## MgCaTe2 (P4/mmm)
vdW-DF3-opt1 results
calculated minimum vertical band gap: 0.810 eV

## ScGaTe3 (Cmc21, No. 36)
DD-PBE0 results
calculated band gap: 0.76 eV

## RbBe2F5 (C2, No. 5), [010], [100] shear strain component = +1.5%
HSE06+BSE results
binding energy E_b of the lowest-energy direct exciton: 1.951 eV
lowest dipole-allowed exciton energy: 7.665 eV
BSE refractive index at 589 nm: 1.425
experimental value: unstrained RbBe2F5 (phase not stated): refractive index = 1.332 (mean index)

## ScNi2Si2 (I4/mmm)
HSE12s results
average volume per atom: 13.6 Å^3/atom

## NaRbBi2Te4 (C2, No. 5)
SG4 results
remark: doubtful
orientationally averaged electronic relative permittivity ε_r,∞: 9.480
directionally averaged long-wavelength refractive index: 3.079

## ordered Cs0.5K0.5Br (R-3m, No. 166)
PBEsol results
average volume per atom: 40.5 Å^3/atom

## MgTiGa2 (P4/mmm, No. 123)
LDA results
average volume per atom: 15.6 Å^3/atom

## AlB2N3 (P-4m2, No. 115), P = 1.5 GPa
PBEsol results
average volume per atom: 7.2 Å^3/atom